First-principles data

Task: estimate the r2SCAN meta-GGA result for Ni2PtS4 (Imma, no. 74) (remark: metallic, and in good metals electrons carry most of the heat).
Answer: B/G ratio 2.13, longitudinal sound velocity 5.07 km/s, sound velocity vT (shear mode) 2.72 km/s, vm 3.04 km/s, characteristic Debye temperature Θ 358 K and minimum lattice thermal conductivity κ_min 0.92 W/mK

Q: What does r2SCAN meta-GGA give for Pd5GeSi (P4/mmm, no. 123)?
A: The imaginary dielectric function ε2 (interband only) at 3 eV is 12 and the imaginary dielectric function ε2 (interband only) at 5 eV is 6.3.